First-principles data

[PBE0-D3(BJ)//ωB97X-D3(BJ)] gaseous GeMe3(Me-amd), name: (N,N'-dimethylacetamidinato)trimethylgermane (remark: not checked against measurements): vertical ionisation energy (VIE) = 7.37 eV, adiabatic ionization energy (AIE) = 7.05 eV
[r²SCAN+rVV10] bare C54-TiSi2(001) slab, reaction [C4H10O3P]* + Ru(tmm)(CO)3 → [C4H10O3P]Ru(tmm)(CO)2* + CO (Ru(tmm)(CO)3 = tricarbonyl(trimethylenemethane)ruthenium) at a full inhibitor layer of butylphosphonic acid (bound by BuPO3H2 → PC4H10O3* + H*; 3.8 per nm²), less one molecule per cell,, 1.57 nm² supercell (remark: not checked against measurements; the slab has a lower form): reaction energy to the adsorbed products, relative to the separated reactants = 0.59 eV, ΔEr for non-interacting reactants going to non-interacting products = 0.76 eV
[r2SCAN] amorphous InGaZnO4 of low density (5.24 g/cm³), In atom (bonded to 5 O at 2.04 to 2.42 Å), defect-free, quenched sample 1 (remark: such values missed their lab check, which had only other elements; a learned potential made the glass): ¹¹⁵In quadrupolar coupling constant C_Q = 213 MHz, quadrupolar asymmetry = 0.20
[B2GP-PLYP-D3(BJ)//ωB97X-D3(BJ)] gas-phase dissociative ionization e⁻ + GaMe2(NSi2H6) → GaMe2⁺ + NSi2H6 + 2 e⁻ (remark: not checked against measurements): 0 K thermochemical limit for the reaction = 10.30 eV
[optB88-vdW//rev-vdW-DF2] the reaction C2H2* → CHC* + H* on Ru(10-11) (remark: the same calculation in rev-vdW-DF2 missed its lab check): forward barrier Ea,fwd, referenced to the adsorbed reactant = 0.58 eV, TS energy vs. gas-phase reactant = -2.60 eV
[r2SCAN] amorphous indium gallium zinc oxide with an atomic ratio of In:Ga:Zn = 2:1:2, Zn atom (neighbours O at 1.97, 1.99 and 2.05 Å; H at 1.63 Å; nearest metal Zn at 2.85 Å; 1.63 Å from the defect) at an O vacancy holding two H (charge 0; as two H on metals; the missing O was bonded to 1 In, 1 Ga and 2 Zn; nearest metals Zn at 2.0 Å, Zn at 2.0 Å, Ga at 2.5 Å, In at 2.8 Å and Zn at 3.1 Å) (remark: such values missed their lab check; a learned potential made the glass; includes a lasting rearrangement of the glass): nuclear quadrupole coupling constant C_Q of ⁶⁷Zn = 26.7 MHz, quadrupolar asymmetry = 0.28
[HSE06 ΔSCF on r²SCAN+rVV10 geometries] OH- and H-passivated Si(100)-2×1 (one of each per dimer, OH lining one side of the row and H the other), Cl atom (in AlCl; bonded to Al) of the adsorbed product of the step O-H* + O-AlCl2* → (O)2AlCl* + HCl (earlier: AlCl3 monomer binds at O-H and loses Cl as HCl), surface concentration Γ = 0.85 nm⁻² (remark: its lab check passed, but had no case like this; the product may have lower forms): Cl 2p3/2 binding energy (referenced to the vacuum level of the adsorbate-free surface, calibrated to one measured line) = 204.78 eV
[PBEsol] hydroxylated α-cristobalite SiO2(101) (single silanols, 4.9 OH/nm²), band of the bend of OH bonded to Si (the 3rd highest in wavenumber of 3 such; 3 modes per cell) at the reacting site after the step O-H* + Hf(OMe)4 → O-Hf(OMe)3* + MeOH, cell area 1.6 nm² (remark: not checked against measurements; the product may have lower forms): IIR per cell (E ⊥ surface) = 32 km/mol
[r²SCAN-D4//ωB97X-D3(BJ)] protolytic elimination of HCl from HfCl4 + H2O2 to form Hf(OOH)Cl3 in the gas phase (remark: the same calculation in ωB97M-V missed its lab check on transition metals' reaction enthalpies): enthalpy of reaction at 298 K = -4.1 kJ mol⁻¹
[ωB97X-D3(BJ)] gaseous CuCl(vtms)⁺, doublet, rearranged, cation of: chloro(vinyltrimethylsilane)copper: ZPE = 4.262 eV
[PBEsol ΔSCF on r²SCAN+rVV10 geometries] pristine monoclinic HfO2(001), Cl atom (bonded to 2 Hf of the surface) of reacted BCl3 (split into BCl2 (on Hf and O) and Cl (on Hf)), surface concentration Γ = 0.95 nm⁻² (remark: its lab check passed, but had no case like this; the surface is metastable, as it has a lower form; other products may be lower): Cl 2p3/2 binding energy (referenced to the vacuum level of the adsorbate-free surface, calibrated to one measured line) = 204.23 eV
[ωB97M-V//ωB97X-D3(BJ)] gas-phase dissociative ionization e⁻ + SiMe3Cl → SiMe2Cl + CH3⁺ + 2 e⁻ (remark: not checked against measurements): 0 K thermochemical limit for the reaction = 13.77 eV
[r2SCAN] a-Ga-Zn-O (cation ratio Ga:Zn = 5:1), O atom (bonded to 4 Ga; 3.57 Å from the defect) at an O vacancy (charge +2; the missing O was bonded to 2 Ga and 2 Zn; nearest metals Ga at 2.2 Å, Ga at 2.4 Å, Zn at 2.5 Å, Zn at 2.7 Å and Ga at 3.0 Å) (remark: such values missed their lab check; a learned potential made the glass; includes a lasting rearrangement of the glass; the sign means little, as η is near 1): nuclear quadrupole coupling constant C_Q of ¹⁷O = -2.30 MHz, quadrupolar asymmetry = 0.98
[CCSD(T)//PBE0-D3(BJ)] the gas-phase reaction Cu(iPr-amd) → Cu(CH3) + CH3CH(CH3)NC(CH3)NCHCH3, iPr-amd: N,N'-diisopropylacetamidinate (remark: the same calculation in ωB97M-V missed its lab check on main-group barriers; the saddle lies below the separated products): ΔH‡_298 (single step) = 82.2 kJ mol⁻¹
[ωB97X-D3(BJ)] gas-phase reaction Si(CH3)2(N(CH3)2)2 + SiH(NH2)3 → SiH(CH3)2(N(CH3)2) + Si(NH2)3(N(CH3)2), second reactant: a molecular model of a hydride on nitride; surface modeled: silicon nitride: r(Si–H) for the bond formed in the first product = 1.49 Å, Si–H Mayer bond order in the first product (new bond) = 0.94, Hirshfeld atomic charge of silicon in product 1 = 0.39 e, length of the newly formed Si–N bond in the second product = 1.72 Å, MBO of the newly formed Si–N bond in product 2 = 1.11, charge on the silicon centre in the second product by Hirshfeld partitioning = 0.47 e
[scalar-relativistic Hartree-Fock] an isolated pair of neutral Zn and Tl atoms, lowest electronic state found, classical scattering by the repulsive part of the potential, by centre-of-mass energy (remark: not checked against measurements): momentum transfer cross-section σmt at a collision energy of 100 eV = 4.82 Å², momentum transfer cross-section σmt at a collision energy of 300 eV = 3.12 Å², momentum transfer cross-section σmt at a collision energy of 1000 eV = 1.74 Å², momentum transfer cross-section σmt at a collision energy of 3000 eV = 0.966 Å²
[B2GP-PLYP-D3(BJ)//ωB97X-D3(BJ)] the gas-phase dissociative ionization e⁻ + C2F5CN → CF2CN + CF3⁺ + 2 e⁻, parent molecule: pentafluoropropionitrile (remark: this method's mean absolute error is over its lab check's limit): 0 K thermochemical limit for the reaction = 12.70 eV
[ωB97X-D3(BJ)] gaseous GaH3⁺, doublet, in loosely held pieces, cation of: gallium trihydride: ZPE = 0.403 eV
[ωB97M-V/C-PCM//B3LYP-D4] Si–O bond cleavage in the low-k organosilicate cluster model Si(CH3)3–OSiH3 by OH⁻ with N(CH3)4⁺ in aqueous solution, 1 M pre-complexed etchant, +3 explicit H2O, associative route (remark: this method missed its lab check): complexation free energy at 25 °C (reactant complex minus separated reactants) = 33.1 kJ mol⁻¹, G(TS1) − G(separated reactants) for Si–O formation at 25 °C = 61.5 kJ mol⁻¹, free energy ΔG of the reaction intermediate referenced to infinitely separated reactants (adduct, 25 °C) = 50.6 kJ mol⁻¹, ΔG of TS2 vs. separated reactants (Si–O cleavage, 25 °C) = 56.3 kJ mol⁻¹, Gibbs free energy change from the separated reactants to the product complex at 25 °C = -6.9 kJ mol⁻¹
[r²SCAN+rVV10] polar orthorhombic (Pca21) Hf0.5Zr0.5O2 with Ce on 9.38% of the cation sites, unstressed, disorder represented by a single Zr15Hf14Ce3O64 quasirandom cell (remark: not checked against measurements): BH = 216 GPa, modulus of rigidity (Hill average) = 106 GPa
[RPBE ΔSCF on r²SCAN+rVV10 geometries] bare Co(0001), surface Co atom (bonded to 9 Co, and to O of the adsorbate; 0.1 Å above the adsorbate-free surface's top heavy atom; one of 4 alike) beside reacted H2O2 (split into 2 × OH (on Co)), coverage 1.19 per nm² (remark: other products may be lower; about the mean of a spin-split line): Co 2p3/2 core-level shift with respect to the substrate line = -0.15 eV
[r2SCAN] beta-Si3N4 in P63/m, S migration by the interstitial mechanism, path: the lowest for long-range travel along one line, charge 0 (remark: not checked against measurements): migration barrier at a hydrostatic volumetric strain of -1.5% = 0.779 eV, migration barrier at a hydrostatic volumetric strain of +1.5% = 0.850 eV, diffusion barrier at -2% equibiaxial strain in the (001) plane = 0.754 eV, diffusion barrier at +2% equibiaxial strain in the (001) plane = 0.859 eV, diffusion barrier for the most favourable orientation under uniaxial [100] loading, strain -1% = 0.741 eV, diffusion barrier for the most favourable orientation under uniaxial [100] loading, strain +1% = 0.731 eV
[r²SCAN+rVV10] monolayer MoS2 with 11.5 × 10¹⁴ cm⁻² of its sulfur atoms replaced by fluorine, reaction S(surface) + HF(g) + 1/2 H2(g) → F(surface) + H2S(g), 1.40 nm² surface cell (remark: not checked against measurements): cumulative average reaction energy up to this coverage, starting from zero = 1.41 eV, mean ΔE_rxn from 8.6 nm⁻² up to this coverage = 1.58 eV
[ωB97M-V//r²SCAN+rVV10 with a CCSD(T) cluster correction] otherwise H-covered Si(001)-2×1, reaction GeH4(g) → GeH3* + H* (dissociative adsorption) at the two atoms of one dimer (bare Ge and bare Ge), 2.36 nm² cell (remark: r2SCAN+rVV10 missed its lab check on barriers): activation barrier from the adsorbed state = 0.71 eV, ΔETS with reactants at infinite separation as reference = 0.40 eV, ΔE‡_rev = 2.44 eV, overall energy barrier (largest rise from any state to a later one) = 0.71 eV